DFT results

When a C atom (bonded to H, N and 2 C; C-N 1.46 Å, C-C 1.52 to 1.53 Å) of gaseous N,N'-diisopropylformamidine (HiPr-fmd) (isolated molecular species) is calculated with r²SCAN ΔSCF on r²SCAN+rVV10 geometries, the binding energy Eb of the carbon 1s level with respect to the vacuum level on a scale anchored to one measured peak is 291.51 eV, the C 1s CLS relative to C coordinated to 4 H in an isolated CH4 molecule is 0.67 eV, the C 1s initial-state shift vs. C bound to 4 H in CH4(g) is 1.62 eV and the electronic relaxation part of the carbon 1s XPS shift, referenced to C attached to 4 H in CH4 vapour is -0.95 eV.